Calculated properties

Formula	Symmetry	System	Functional	Remark	Result	measured
Co2N	#58	-	MGGAC	-	density of states within about 0.2 eV of the Fermi level 0.765 states/eV per atom	-
UIrGa5	#123	-	DFT (LDA)	-	density of states within about 0.2 eV of the Fermi level 0.573 states/eV per atom	-
MoTi2Se3Te3	#156	-	r2SCAN+rVV10	-	density of states within about 0.2 eV of the Fermi level 0.357 states/eV per atom	-
Fe5CoPd2Ni2	#123	under biaxial strain of -2% in the (001) plane	hybrid DFT (HSE06)	doubtful: the cell isn't fully relaxed	density of states within about 0.2 eV of the Fermi level 0.321 states/eV per atom; spin polarisation near the Fermi level -32.92 %; largest spin moment on one atom 3.534 μB; energy relative to the unstrained cell 2.830 meV/atom; mean in-plane stress, positive in tension -1.455 GPa	-
LuZrSi2	#38	-	DFT (LDA)	-	density of states within about 0.2 eV of the Fermi level 0.432 states/eV per atom; mean Fermi velocity 3.906 10⁵ m/s	-
Y2SnC	#194	-	MS0	-	density of states within about 0.2 eV of the Fermi level 0.297 states/eV per atom	-
IrMn7	#225	-	DFT (r2SCAN)	-	density of states within about 0.2 eV of the Fermi level 0.729 states/eV per atom; spin polarisation near the Fermi level -44.11 %; largest spin moment on one atom 3.801 μB	-
Au3AgIn3Sb2	I-4m2	-3% biaxial strain in the (110) plane, other dimensions held	DFT (LDA)	-	density of states within about 0.2 eV of the Fermi level 0.261 states/eV per atom	-
Y3Au2Mg3	#189	-	DFT (PBEsol)	-	density of states within about 0.2 eV of the Fermi level 0.844 states/eV per atom	-
HfWTi2Si4	#25	under 12 GPa	TPSS	-	density of states within about 0.2 eV of the Fermi level 0.429 states/eV per atom	-
PtPdPb4	#123	-	DFT (LDA)	-	density of states within about 0.2 eV of the Fermi level 0.537 states/eV per atom	-
NbMoCo4	#216	-	vdW-DF2	-	density of states within about 0.2 eV of the Fermi level 2.056 states/eV per atom	-
NbMoPt6	#123	under biaxial strain of -1.5% in the (001) plane, other dimensions fixed	LDA (VWN)	-	density of states within about 0.2 eV of the Fermi level 1.426 states/eV per atom; largest spin moment on one atom 0.001 μB	-
Ni5Si	#189	[11-20] axis strained by +2.25%, remaining dimensions unchanged	DFT (r2SCAN)	-	density of states within about 0.2 eV of the Fermi level 1.247 states/eV per atom; energy relative to the unstrained cell 5.208 meV/atom; uniaxial stress, positive in tension 7.177 GPa	-
CoN	#216	-	rSCAN	-	density of states within about 0.2 eV of the Fermi level 0.724 states/eV per atom; mean Fermi velocity 4.957 10⁵ m/s	-
CrIr7	#225	under biaxial strain of +3% in the (111) plane, other dimensions fixed	DFT (LDA)	-	density of states within about 0.2 eV of the Fermi level 0.958 states/eV per atom; spin polarisation near the Fermi level 11.57 %; largest spin moment on one atom 1.714 μB; magnetocrystalline anisotropy per volume (positive for an easy axis) 0.208 MJ/m³; orbital moment of the most magnetic element 0.075 μB; energy relative to the unstrained cell 65.73 meV/atom	-
TaB2	#191	cell parameters taken from CrB2	DFT (PBEsol)	-	density of states within about 0.2 eV of the Fermi level 0.206 states/eV per atom; mean Fermi velocity 11.99 10⁵ m/s; shear modulus (Hill average) 405.9 GPa; Young's modulus (Hill average) 1014 GPa; elastic constant C11 1143 GPa; elastic constant C12 350.2 GPa	-
AsP	#12	-	WC	-	density of states within about 0.2 eV of the Fermi level 0.106 states/eV per atom	-
BaYCu2Pb2	#164	-	MS-B86bl	-	density of states within about 0.2 eV of the Fermi level 0.448 states/eV per atom	-
TaMoRuCo4Rh	#38	+3% axial strain in the [100] direction	DFT (r2SCAN)	-	density of states within about 0.2 eV of the Fermi level 0.734 states/eV per atom; energy relative to the unstrained cell 14.80 meV/atom; uniaxial stress, positive in tension 12.67 GPa	-
Ca2N2Br	#15	-	DFT (LDA)	doubtful: the average over energy may be far from the value at the Fermi level itself, and can even change the other way	density of states within about 0.2 eV of the Fermi level 0.424 states/eV per atom	-
CaEuFe4Si4	#65	-	PBEsol+SOC	-	density of states within about 0.2 eV of the Fermi level 1.407 states/eV per atom; largest spin moment on one atom 6.314 μB; largest orbital moment on one atom, in size 0.545 μB	-
Eu4Sb2O	#139	-	WC	-	density of states within about 0.2 eV of the Fermi level 0.995 states/eV per atom; spin polarisation near the Fermi level 98.43 %; largest spin moment on one atom 6.761 μB	-
TaCo2Ni	I-4m2	+1.5% shear strain between [100] and [001]	HISS	-	density of states within about 0.2 eV of the Fermi level 0.305 states/eV per atom; spin polarisation near the Fermi level -22.77 %; largest spin moment on one atom 2.203 μB	-
NiGe	I4/mmm	-	hybrid DFT (HSE06)	-	density of states within about 0.2 eV of the Fermi level 0.296 states/eV per atom; mean Fermi velocity 8.754 10⁵ m/s	-
Y4SiGeTe2	#65	-	DFT (LDA)	-	density of states within about 0.2 eV of the Fermi level 0.260 states/eV per atom	-
Hf2PbC MAX phase	-	-	OFR2	-	density of states within about 0.2 eV of the Fermi level 0.381 states/eV per atom	-
Ru3Cu4	#160	-	DFT (PBEsol)	-	density of states within about 0.2 eV of the Fermi level 0.910 states/eV per atom	-
B20 MnSi	#198	+0.5% axial strain in the [001] direction	DFT (PBEsol)	-	density of states within about 0.2 eV of the Fermi level 0.689 states/eV per atom; spin polarisation near the Fermi level -35.55 %; largest spin moment on one atom 0.939 μB; energy relative to the unstrained cell 0.277 meV/atom; uniaxial stress, positive in tension 1.766 GPa	unstrained MnSi (B20, P213): ordered moment = 0.4 μB (for Mn, approximate, low-temperature helical phase)
RhAl2	#225	-	DFT (PBEsol)	-	density of states within about 0.2 eV of the Fermi level 0.473 states/eV per atom; mean Fermi velocity 8.051 10⁵ m/s; shear modulus (Hill average) 38.45 GPa; Young's modulus (Hill average) 105.3 GPa; elastic constant C11 182.1 GPa; elastic constant C12 109.7 GPa	-
ZnSbP	#160	-	LDA (VWN)	-	density of states within about 0.2 eV of the Fermi level 0.292 states/eV per atom; mean Fermi velocity 9.614 10⁵ m/s	-
PdIn2	#140	-	DFT (LDA)	doubtful	density of states within about 0.2 eV of the Fermi level 0.379 states/eV per atom	-